First-principles data

We ran r²SCAN on La1 O6 Sb1 Ti1 (space group P312) and found that its ρ is 5.48 g cm⁻³, its energy relative to the most stable decomposition products is 8 meV/atom and its energy of cohesion is 5.98 eV per atom.
We ran r²SCAN on Cu1 Ge1 N1 O1 (space group Pmc21) and found that its electronic dielectric permittivity εel (r2SCAN meta-GGA) is 5.20.
We ran r2SCAN+DMFT at 600 K with a fixed double counting, paramagnetic, with an assumed rate for phonons on Pd5 Sc6 (space group Immm) (remark: with mostly assumed scattering) and found that its electrical resistivity at 600 K from dynamical mean-field theory is 48 uOhm cm and its DMFT Seebeck coefficient at 600 K is 11.6 uV/K.
We ran r2SCAN+rVV10, with independent particles on Bi1 Te1 Th1 (space group P4/nmm) and found that its k (film, λ = 193 nm) is 2.49 and its film refractive index at 193 nm is 1.40.